Computed values

[r²SCAN] BaGaGe [P63/mmc]: percent change in lattice parameter a per 1% change in volume = 0.30, percentage lattice strain Δc/c at 1% volume dilatation = 0.40
[r2SCAN+rVV10] InSbS [Cm], at 600 K: phonon thermal conductivity along the a axis = 1.6 W/m·K, κph ∥ b = 3.1 W/m·K, lattice thermal conductivity κl in the c direction = 0.96 W/m·K
[r²SCAN] ScAsO4 [Cmcm]: u_rms(O) along a at 298 K = 0.088 angstrom, b-axis RMS displacement of O at 298 K = 0.089 angstrom, rms vibrational amplitude of oxygen in the c direction at 298 K = 0.088 angstrom
[r²SCAN] triclinic Ba2MoO5 [P1]: ε∞ = 3.33, ε0 − ε∞ = 6.57, refractive index = 1.82, birefringence = 0.062, below-bandgap Fresnel reflectance = 0.085, electronic dipole polarizability = 16.2 Å³ per formula unit